DFT results

| Crystal | System | Theory | Remark | Result |
|---|---|---|---|---|
| amorphous Zr2Al2O7 | one H2 molecule, at one cell's lowest site, centred 2.38 Å from the nearest atom of the undisturbed glass, closest contact H to O 2.11 Å | PBE0-D3(BJ) on r²SCAN+rVV10 geometries | not checked against measurements; a learned potential made the glass; for the intact gas, which may also react with the glass | insertion energy (from the gas phase, negative when bound) 0.04 eV |
| gas-phase protolysis W((CH3)3CN)2(N(CH3)2)2 + N2H4 → W((CH3)3CN)2(N(CH3)2)(NH2NH) + HN(CH3)2 | - | ωB97M-V//ωB97X-D3(BJ) | this method missed its lab check on transition metals' reaction enthalpies | heat of reaction ΔH at 298 K 3.7 kJ mol⁻¹; ΔG_rxn (100 °C, 1 bar) -0.7 kJ mol⁻¹; ΔG_rxn (200 °C, 1 bar) -2.4 kJ mol⁻¹; ΔG_rxn (300 °C, 1 bar) -4.1 kJ mol⁻¹; ΔG_rxn (400 °C, 1 bar) -5.9 kJ mol⁻¹ |
| threefold-coordinated Ga atom with one dangling bond and three N neighbours, near the interface between SiO2 and the polar faces of GaN | 0.7 Å into the GaN from interface 1, the Ga face, (0001), of GaN against SiO2, total charge 0, reaction: among the atoms of Ga-F + H2O, a step that breaks Ga-O, Ga-F and O-H and forms Ga-O, Ga-O and F-H | RPBE | one path at one site in one model; a more direct path may be much lower; an end point may not be fully relaxed; may include a change elsewhere in the stack; not checked against measurements | forward reaction barrier 1.34 eV |
| a free-standing (001) film of 6 cation layers cut from polar orthorhombic (Pca21) Hf0.5Zr0.5O2 | polar axis c, Hf and Zr in alternate planes, 1×2 cell, with 2 × (OH⁻ added on the positive face and H⁺ added on the negative face), doped with 1 Ca for Hf and 1 O vacancy per 53 Å² cell, dopants in the middle layers | r²SCAN+rVV10 | not checked against measurements; includes a rearrangement of a face | E_sol(Ca) per Ca, rocksalt CaO absorbed, monoclinic HfO2 expelled 0.149 eV per Ca |